According to transition-state theory on r2SCAN+rVV10, the ligand transfer O* + COCl2 → O-COCl* + Cl*, which hands Cl to a top Ga atom (originally bonded to 3 O) on clean β-Ga2O3(010) (1.37 nm² surface cell) (remark: not checked against measurements; the surface is metastable, as it has a lower form) has a base-10 logarithm of the forward rate constant in s⁻¹ at 150 °C, with the adsorbed state as the initial state of 9.2, a base-10 logarithm of the forward rate constant in s⁻¹ at 250 °C, with the adsorbed state as the initial state of 9.7 and a base-10 logarithm of the forward rate constant in s⁻¹ at 350 °C, with the adsorbed state as the initial state of 10.1. According to transition-state theory on RPBE//r2SCAN+rVV10, the reaction N-BCl2* + N2H4 → N-BCl(NHNH2)* + HCl (co-reactant's ligand exchange; following N-H* + BCl3 → N-BCl2* + HCl; the grafted B is bonded to one NH of the surface) on β-Si3N4(0001) with 6.0 NH2 and 6.0 NH per nm² (1.50 nm² cell) (remark: r2SCAN+rVV10 missed its lab check on barriers; the products lie above the transition state) has a base-10 logarithm of the rate constant (s⁻¹) at 400 °C, with the adsorbed state as the initial state of 8.3. At the transition-state theory on RPBE//r2SCAN+rVV10 level, the reaction H* + H* → H2(g) (recombinative desorption) at neighbouring atoms of two dimers in one row (Ge-H and Ge-H) on otherwise clean germanium(001)-2×1, strained by −3.0% in-plane (2.41 nm² surface cell) (remark: r2SCAN+rVV10 missed its lab check on barriers; a state with two lone dangling bonds may have a lower, spin-polarized form) shows a log10 of k in 1/s for the activated step at a temperature of 300 °C of 6.4, a log10 of k in 1/s for the activated step at a temperature of 400 °C of 7.5 and a log10 of k in 1/s for the activated step at a temperature of 500 °C of 8.4. According to transition-state theory on HSE06-D3(BJ)//r2SCAN+rVV10, the reaction O-Hf(NEtMe)3* + N2H4 → O-Hf(NEtMe)2(NHNH2)* + HNEtMe (co-reactant's ligand exchange; following O-H* + Hf(NEtMe)4 → O-Hf(NEtMe)3* + HNEtMe; the grafted Hf is bonded to one O and one OH of the surface) on α-cristobalite SiO2(101) with 4.9 single Si-OH groups per nm² (1.63 nm² surface cell) (remark: r2SCAN+rVV10 missed its lab check on barriers; a barrierless path may exist; a higher saddle may lie on the way; a lower path may exist) has a base-10 logarithm of the rate constant (s⁻¹) at 400 °C, with the adsorbed state as the initial state of 3.3. At the transition-state theory on rev-vdW-DF2//r2SCAN+rVV10 level, the reaction H* + H* → H2(g) (recombinative desorption) at two bonded surface atoms (Si-H and Ge-H) on H/Si(110) (1.25 nm² surface cell) (remark: r2SCAN+rVV10 missed its lab check on barriers; a higher saddle may lie on the way; other bonds change too; the surface rearranged as it relaxed) shows a log10 of k in 1/s for the activated step at a temperature of 400 °C of -2.4, a log10 of k in 1/s for the activated step at a temperature of 600 °C of 1.3, a log10 of k in 1/s for the activated step at a temperature of 800 °C of 3.6 and a log10 of k in 1/s for the activated step at a temperature of 1000 °C of 5.2. According to transition-state theory on r2SCAN+rVV10, the reaction SiH2* → SiH* + H* (decomposition of an adsorbed fragment; the group's H moves to a surface Si atom that is two bonds from its site) bridging the two atoms of one dimer (Si and Si) on otherwise clean Si(001)-2×1, with one P atom just under the site (2.36 nm² cell) (remark: this method missed its lab check on barriers) has a log10 of k in 1/s for the activated step at a temperature of 400 °C of 8.1, a log10 of k in 1/s for the activated step at a temperature of 600 °C of 9.2, a log10 of k in 1/s for the activated step at a temperature of 800 °C of 9.9 and a log10 of k in 1/s for the activated step at a temperature of 1000 °C of 10.4. At the transition-state theory on RPBE//r2SCAN+rVV10 level, the etch step (*NH)2(*O)Si(OH) + HF(g) + H2O(g) → (*NH)(*O)SiF(OH) + *NH2 + H2O(g) (HF breaking the Si-N back bond, with H2O as the proton's relay) on Si2N2O (amorphous, surface groups per nm²: 1.7 NH2, 3.4 OH, 3.4 NH) (at the Si atom initially bonded to two O (1.62, 1.66 Å) and two N (1.70, 1.73 Å), 1.73 Å bond cleaved, 1.18 nm² surface cell) (remark: r2SCAN+rVV10 missed its lab check on barriers; its edge-sharing tetrahedra may be unusually reactive; one patch of a glass that a learned potential made; one site of one small amorphous model; the surface is metastable, as it has a lower form) shows a log10 of the forward rate constant (s⁻¹) at 25 °C, starting from the adsorbed reactant of -12.7, a log10 of the forward rate constant (s⁻¹) at 250 °C, starting from the adsorbed reactant of -2.6 and a log10 of the forward rate constant (s⁻¹) at 600 °C, starting from the adsorbed reactant of 2.8. At the transition-state theory on r2SCAN+rVV10 level, the reaction Cl* + H* → HCl(g) (recombinative desorption) at neighbouring atoms of two dimers in one row (Si-Cl and Si-H) on otherwise clean Si0.25Ge0.75(001)-2×1 (2.51 nm² cell) (remark: this method missed its lab check on barriers; one random arrangement of the alloy; the products lie above the transition state; the saddle may be that of another motion) shows a log10 of k in 1/s for the activated step at a temperature of 300 °C of -6.5, a log10 of k in 1/s for the activated step at a temperature of 400 °C of -3.4 and a log10 of k in 1/s for the activated step at a temperature of 500 °C of -1.0. At the transition-state theory on rev-vdW-DF2//r2SCAN+rVV10 level, the reaction AsH2C(CH3)3(g) + CH3* → AsHC(CH3)3* + CH4(g) (exchange with a surface group; the molecule's H atom bonds to the surface group's C atom, and the rest of the molecule stays on the surface) at a surface In atom on otherwise clean mixed-dimer InP(001)-(2×4) surface (adjacent P-H group, surface supercell of 2.77 nm²) (remark: not checked against measurements; a higher saddle may lie on the way; the barrier may be largely the molecule's release from another site) shows a base-10 logarithm of the rate constant (s⁻¹) at 400 °C, with the adsorbed state as the initial state of 0.5, a base-10 logarithm of the rate constant (s⁻¹) at 550 °C, with the adsorbed state as the initial state of 2.6 and a base-10 logarithm of the rate constant (s⁻¹) at 700 °C, with the adsorbed state as the initial state of 4.1. According to transition-state theory on RPBE//r2SCAN+rVV10, the reaction O-H* + O-MoO2Cl* → (O)2MoO2* + HCl (later ligand exchange; following O-H* + MoO2Cl2 → O-MoO2Cl* + HCl; the grafted Mo is bonded to one O of the surface) on Si(100)-(2×1) with each dimer carrying OH on one atom and H on the other, OH always on the same side of the row (1.18 nm² surface cell) (remark: r2SCAN+rVV10 missed its lab check on barriers) has a log10 of k in 1/s for the activated step at a temperature of 100 °C of -1.9, a log10 of k in 1/s for the activated step at a temperature of 200 °C of 1.0, a log10 of k in 1/s for the activated step at a temperature of 300 °C of 2.9 and a log10 of k in 1/s for the activated step at a temperature of 400 °C of 4.2. At the transition-state theory on HSE06-D3(BJ)//r2SCAN+rVV10 level, the reaction O-H* + MoOCl4 → O-MoOCl3* + HCl (first ligand exchange) on m-HfO2(-111) surface with mixed hydroxylation, 2.3 bridging and 2.3 terminal OH per nm² (1.31 nm² surface cell) (remark: r2SCAN+rVV10 missed its lab check on barriers; a lower path may exist) shows a base-10 logarithm of the rate constant (s⁻¹) at 100 °C, with the adsorbed state as the initial state of 5.2, a base-10 logarithm of the rate constant (s⁻¹) at 200 °C, with the adsorbed state as the initial state of 6.7, a base-10 logarithm of the rate constant (s⁻¹) at 300 °C, with the adsorbed state as the initial state of 7.7 and a base-10 logarithm of the rate constant (s⁻¹) at 400 °C, with the adsorbed state as the initial state of 8.5. According to transition-state theory on rev-vdW-DF2//r2SCAN+rVV10, the reaction W(CO)6 → W(CO)5* + CO* (dissociative adsorption) on unpassivated Ru(0001) surface (1.01 nm² surface cell) (remark: r2SCAN+rVV10 missed its lab check on barriers; a lower path may exist) has a lg(k/s⁻¹), intermediate → TS, at 100 °C of 8.8, a lg(k/s⁻¹), intermediate → TS, at 200 °C of 9.6, a lg(k/s⁻¹), intermediate → TS, at 300 °C of 10.1 and a lg(k/s⁻¹), intermediate → TS, at 400 °C of 10.5. According to transition-state theory on rev-vdW-DF2//r2SCAN+rVV10, the reaction SiH3CH3(g) → SiH2CH3* + H* (dissociative adsorption; SiH2CH3 goes to the Sb atom and H to the Si atom) at the two atoms of one dimer (bare Si and bare Sb) on unpassivated, adsorbate-free Si(001) surface, 2×1 (2.36 nm² surface cell) (remark: r2SCAN+rVV10 missed its lab check on barriers) has a base-10 logarithm of the rate constant (s⁻¹) at 800 °C, with the adsorbed state as the initial state of 9.0 and a base-10 logarithm of the rate constant (s⁻¹) at 1000 °C, with the adsorbed state as the initial state of 9.5. At the transition-state theory on r2SCAN+rVV10 level, the reaction O-H* + O-GaEt2* → (O)2GaEt* + C2H6 (later ligand exchange; following O-H* + GaEt3 → O-GaEt2* + C2H6; the grafted Ga is bonded to one O and one OH of the surface) on hydroxylated (0001) surface of wurtzite-type ZnO, bearing 5.6 bridging OH groups per square nanometre (1.08 nm² surface cell) (remark: this method missed its lab check on barriers; may be largely strain; the polar slab has an unscreened field) shows a log10 of k in 1/s for the activated step at a temperature of 100 °C of -3.6, a log10 of k in 1/s for the activated step at a temperature of 200 °C of -0.2, a log10 of k in 1/s for the activated step at a temperature of 300 °C of 2.1 and a log10 of k in 1/s for the activated step at a temperature of 400 °C of 3.7. At the transition-state theory on ωB97M-V//r2SCAN+rVV10 level, the reaction Be (adatom) + Al (top layer) → Be (top layer) + Al (adatom) (an adatom's exchange into the top layer) on bare AlN(11-20) (1.07 nm² surface cell) (remark: not checked against measurements) shows a log10 of k in 1/s for the activated step at a temperature of 1100 °C of 8.7, a log10 of k in 1/s for the activated step at a temperature of 1350 °C of 9.4 and a log10 of k in 1/s for the activated step at a temperature of 1600 °C of 9.9. According to transition-state theory on r2SCAN+rVV10, the reaction Ge (adatom) + Ga (top layer) → Ge (top layer) + Ga (adatom) (an adatom's exchange into the top layer) on bare GaN(10-10) (1.32 nm² surface cell) (remark: not checked against measurements) has a log10 of k in 1/s for the activated step at a temperature of 700 °C of 6.4, a log10 of k in 1/s for the activated step at a temperature of 900 °C of 7.4 and a log10 of k in 1/s for the activated step at a temperature of 1100 °C of 8.2. According to transition-state theory on ωB97M-V//r2SCAN+rVV10 with a CCSD(T) cluster correction, the reaction NH2* → NH* + H* (decomposition of an adsorbed fragment; the group's H moves to a surface C atom that is bonded to its site) at two bonded surface atoms (Si-NH2 and bare C) on otherwise H-saturated 4H-SiC(11-20) (1.07 nm² surface cell) (remark: r2SCAN+rVV10 missed its lab check on barriers) has a log10 of k in 1/s for the activated step at a temperature of 1100 °C of 4.7, a log10 of k in 1/s for the activated step at a temperature of 1350 °C of 5.9 and a log10 of k in 1/s for the activated step at a temperature of 1600 °C of 6.8. According to transition-state theory on ωB97M-V//r2SCAN+rVV10, the reaction CH3* + H* → CH2* + H2(g) (elimination from an adsorbed fragment; the group's H leaves with the other site's H) at two bonded surface atoms (Ga-CH3 and N-H) on otherwise clean GaN(10-10) (1.32 nm² cell) (remark: not checked against measurements) has a log10 of k in 1/s for the activated step at a temperature of 700 °C of -11.5, a log10 of k in 1/s for the activated step at a temperature of 900 °C of -7.3 and a log10 of k in 1/s for the activated step at a temperature of 1100 °C of -4.2. At the transition-state theory on r2SCAN+rVV10 level, the reaction MoO2Cl* → MoO2* + Cl* (further dissociation; following MoO2Cl2 → MoO2Cl* + Cl*; the grafted Mo is bonded to one N and one Ti of the surface) on bare TiN(100) (1.16 nm² cell) (remark: not checked against measurements; other bonds change too) shows a log10 of k in 1/s for the activated step at a temperature of 100 °C of -3.5, a log10 of k in 1/s for the activated step at a temperature of 200 °C of 0.0, a log10 of k in 1/s for the activated step at a temperature of 300 °C of 2.3 and a log10 of k in 1/s for the activated step at a temperature of 400 °C of 3.9. According to transition-state theory on HSE06-D3(BJ)//r2SCAN+rVV10, the reaction Mg(C5H5)2(g) + H* → MgC5H5* + C5H6(g) (exchange with a surface group; the molecule's C atom bonds to the surface group's H atom, and the rest of the molecule stays on the surface) at a surface N adatom on In0.25Ga0.75N(0001)-2×2, N adatom structure, H-covered (1.11 nm² surface cell) (remark: not checked against measurements; one random arrangement of the alloy; the products lie above the transition state) has a base-10 logarithm of the rate constant (s⁻¹) at 700 °C, with the adsorbed state as the initial state of 3.1, a base-10 logarithm of the rate constant (s⁻¹) at 900 °C, with the adsorbed state as the initial state of 4.8 and a base-10 logarithm of the rate constant (s⁻¹) at 1100 °C, with the adsorbed state as the initial state of 6.0. At the transition-state theory on r2SCAN+rVV10 level, the ligand transfer O* + SOCl2 → O-SOCl* + Cl*, which hands Cl to a top Zr atom (originally bonded to 6 O) on pristine monoclinic ZrO2(-111) (1.33 nm² surface cell) (remark: not checked against measurements; the ligand ends on another atom) shows a base-10 logarithm of the forward rate constant in s⁻¹ at 150 °C, with the adsorbed state as the initial state of 11.8, a base-10 logarithm of the forward rate constant in s⁻¹ at 250 °C, with the adsorbed state as the initial state of 11.9 and a base-10 logarithm of the forward rate constant in s⁻¹ at 350 °C, with the adsorbed state as the initial state of 12.0. According to transition-state theory on RPBE//r2SCAN+rVV10, the reaction TiCl3* → TiCl2* + Cl* (further dissociation; following TiCl4 → TiCl3* + Cl*; the grafted Ti is bonded to three Rh of the surface) on unpassivated Rh(111) surface (0.99 nm² surface cell) (remark: not checked against measurements; its electronic state is in doubt; r2SCAN+rVV10's magnetism here may be an artefact) has a log10 of k in 1/s for the activated step at a temperature of 100 °C of 6.2, a log10 of k in 1/s for the activated step at a temperature of 200 °C of 7.4, a log10 of k in 1/s for the activated step at a temperature of 300 °C of 8.3 and a log10 of k in 1/s for the activated step at a temperature of 400 °C of 8.8. According to transition-state theory on r2SCAN+rVV10, the reaction Sn (adatom) + Ge (top layer) → Sn (top layer) + Ge (adatom) (an adatom's exchange into the top layer) on unpassivated, adsorbate-free Ge(001) surface, 2×1 (2.56 nm² surface cell) (remark: not checked against measurements; its electronic state is in doubt) has a log10 of k in 1/s for the activated step at a temperature of 300 °C of 6.0, a log10 of k in 1/s for the activated step at a temperature of 400 °C of 7.0 and a log10 of k in 1/s for the activated step at a temperature of 500 °C of 7.7. According to transition-state theory on rev-vdW-DF2//r2SCAN+rVV10, the reaction H* + H* → H2(g) (recombinative desorption) at two neighbouring top atoms (Ga-H and Ga-H) on H-covered GaN(0001), with one Si atom in the nearest like top site that isn't bonded to the site (fractional H surface coverage 0.75, slab supercell with 1.05 nm² surface area per side) (remark: r2SCAN+rVV10 missed its lab check on barriers; the products lie above the transition state) has a log10 of k in 1/s for the activated step at a temperature of 700 °C of 4.2, a log10 of k in 1/s for the activated step at a temperature of 900 °C of 5.8 and a log10 of k in 1/s for the activated step at a temperature of 1100 °C of 7.0. At the transition-state theory on RPBE//r2SCAN+rVV10 level, the etch step *WO2 + *O → WO3(g) (the W is an adatom, and takes O from the terrace) on W(110) + 3.5 O nm⁻² (terrace) (1.13 nm² surface cell) (remark: not checked against measurements; the products lie above the transition state) shows a log10 of the rate constant of the barrier-crossing step at 25 °C, with k in s⁻¹ of 0.8, a log10 of the rate constant of the barrier-crossing step at 250 °C, with k in s⁻¹ of 6.2 and a log10 of the rate constant of the barrier-crossing step at 600 °C, with k in s⁻¹ of 9.0. At the transition-state theory on HSE06-D3(BJ)//r2SCAN+rVV10 level, the ligand transfer F* + HCl → Cl* + HF, which hands Cl to a top La atom (originally bonded to 9 F) on LaF3(0001) facet (1.33 nm² surface cell) (remark: r2SCAN+rVV10 missed its lab check on barriers; the products lie above the transition state) shows a base-10 logarithm of the forward rate constant in s⁻¹ at 150 °C, with the adsorbed state as the initial state of 10.3, a base-10 logarithm of the forward rate constant in s⁻¹ at 250 °C, with the adsorbed state as the initial state of 10.7 and a base-10 logarithm of the forward rate constant in s⁻¹ at 350 °C, with the adsorbed state as the initial state of 10.9. According to transition-state theory on r2SCAN+rVV10, the ligand transfer F* + AlCl(CH3)2 → Cl* + AlF(CH3)2, which hands Cl to a top Zr atom (originally bonded to 6 F; already with 1 Cl in place of as many F) on β-ZrF4(100) (1.54 nm² cell) (remark: this method missed its lab check on barriers; a higher saddle may lie on the way; a lower path may exist; the products lie above the transition state) has a base-10 logarithm of the forward rate constant in s⁻¹ at 150 °C, with the adsorbed state as the initial state of 5.0, a base-10 logarithm of the forward rate constant in s⁻¹ at 250 °C, with the adsorbed state as the initial state of 6.4 and a base-10 logarithm of the forward rate constant in s⁻¹ at 350 °C, with the adsorbed state as the initial state of 7.3.